| Compound | System | Theory | Remark | Net spin on all the Li atoms [electrons] | Net spin on all the Mg atoms [electrons] | Net spin on all the N atoms [electrons] | Net spin on all the O atoms [electrons] |
|---|---|---|---|---|---|---|---|
| MgO | Li–N complex (LiMg–NO), +1 charge state, S = 1/2, symmetry close to C1 | PBEsol on HSE06 geometries | this charge is never the stable one | 0.00 | 0.06 | 0.65 | 0.29 |